Simulation summary

When cristobalite-type BAsO4 (at 600 K) is calculated with r2SCAN, the wavenumber below which modes carry 50% of the heat in a polycrystal with 100 nm grains is 116 cm-1 and the wavenumber below which modes carry 90% of the heat in a polycrystal with 100 nm grains is 225 cm-1.

We ran r2SCAN on rhombohedral NaSr3Be3(BO3)3F4 [R3m] and found that its largest component of the Pockels tensor is 0.98 pm/V, its maximum n³r is 3.99 pm/V and its largest n³r divided by the dielectric constant along the field is 0.44 pm/V.

When tetragonal CuAl2AsSe2 [I-4m2] is calculated with r2SCAN, the Fröhlich coupling constant α for electrons is 0.250, the e⁻ polaron binding energy is 11 meV, the polaron effective mass m*_p (electron) is 0.23 m_e, the α_h is 0.476, the stabilisation energy of the hole polaron is 20 meV and the polaronic hole mass is 0.82 m_e.

We ran r2SCAN+U and HSE06 on trigonal FeZrSbO6 [P312] and found that its band center of the strongest IR absorption is 301 cm-1, its maximum IR mode intensity is 2322 km/mol, its ΣI_IR is 10512 km/mol and its maximum polar-mode LO frequency ω_LO is 754 cm-1.

We ran r2SCAN+U on monoclinic NiGa2CrO6 [C2/c] (at 300 K) and found that its intragrain lattice thermal conductivity along a for a grain size of 100 nm is 6.4 W/m·K, its grain-interior phonon thermal conductivity parallel to b at 100 nm grain size is 7.5 W/m·K and its intragranular κ_lat along the c axis (grain size 100 nm) is 12 W/m·K.

We ran HSE06 on tetragonal Mg2VF6 [P4_2/mnm] and found that its electronic part of the relative permittivity (ε_el) is 2.08, its index of refraction is 1.44, its birefringence magnitude is 0.015, its electronic zero-frequency reflectivity R(0) is 0.033 and its electronic contribution to the polarizability is 6.47 Å³ per formula unit.

When PdSnSe3 [C2/m] is calculated with r2SCAN+rVV10, the Pd RMS displacement per axis at 0 K is 0.040 angstrom, the Sn RMS displacement per axis at 0 K is 0.041 angstrom and the Se RMS displacement per axis at 0 K is 0.046 angstrom.

When tetragonal BaYMn2O5 [P4/nmm] is calculated with r2SCAN+U, the F_vib(50 K) is 53 meV atom⁻¹, the F_vib(100 K) is 51 meV atom⁻¹, the F_vib(200 K) is 39 meV atom⁻¹, the F_vib(298 K) is 20 meV atom⁻¹, the F_vib(600 K) is -80 meV atom⁻¹ and the F_vib(1000 K) is -270 meV atom⁻¹.

When holes in In2F3 [C2/m] is calculated with HSE06 with spin–orbit coupling, the Seebeck coefficient S at T = 300 K and doping concentration 1e+18 cm⁻³ is 519 μV K⁻¹, the Seebeck coefficient S at T = 300 K and doping concentration 1e+19 cm⁻³ is 323 μV K⁻¹, the Seebeck coefficient S at T = 300 K and doping concentration 1e+20 cm⁻³ is 144 μV K⁻¹ and the Seebeck coefficient S at T = 300 K and doping concentration 1e+21 cm⁻³ is 34 μV K⁻¹.

We ran r2SCAN with spin–orbit coupling on electrons in YN [P63/mmc] and found that its maximum power factor per unit relaxation time (PF/τ) at 300 K is 5.9 ×10¹⁰ W/(m K² s), its maximum power factor per unit relaxation time (PF/τ) at 600 K is 16 ×10¹⁰ W/(m K² s) and its maximum power factor per unit relaxation time (PF/τ) at 900 K is 29 ×10¹⁰ W/(m K² s).

We ran r2SCAN on Ba3SnO5 [I4/mcm] and found that its V/N is 18.5 Å³/atom.

When monoclinic FeSeS [P2_1/c] (at 300 K) is calculated with r2SCAN, the a-axis lattice thermal conductivity is 23 W/m·K, the b-direction phonon thermal conductivity k_ph is 24 W/m·K and the lattice thermal conductivity along [001] is 25 W/m·K.

When conduction electrons in orthorhombic Li3RhH4 [Cmcm] is calculated with HSE06 with spin–orbit coupling, the Seebeck coefficient S at T = 300 K and doping concentration 1e+18 cm⁻³ is -462 μV K⁻¹, the Seebeck coefficient S at T = 300 K and doping concentration 1e+19 cm⁻³ is -269 μV K⁻¹, the Seebeck coefficient S at T = 300 K and doping concentration 1e+20 cm⁻³ is -111 μV K⁻¹ and the Seebeck coefficient S at T = 300 K and doping concentration 1e+21 cm⁻³ is -41 μV K⁻¹.

When trigonal SrGaGeH [P3m1] is calculated with r2SCAN, the average Sr vibrational frequency ω_av is 109 cm-1, the average Ga vibrational frequency ω_av is 165 cm-1, the average Ge vibrational frequency ω_av is 158 cm-1 and the average H vibrational frequency ω_av is 985 cm-1.

When orthorhombic SrCaMgAs2 [Cmc2_1] is calculated with r2SCAN and r2SCAN+rVV10 (remark: signs depend on the cell's orientation), the clamped-ion electro-optic coefficient r23 is -0.72 pm/V, the clamped-ion electro-optic coefficient r42 is -0.72 pm/V, the clamped-ion electro-optic coefficient r33 is 0.72 pm/V, the clamped-ion electro-optic coefficient r51 is 0.59 pm/V and the clamped-ion electro-optic coefficient r13 is 0.59 pm/V.

We ran r2SCAN+rVV10 on CdInPSe [R3m] and found that its V/N is 26.8 Å³/atom.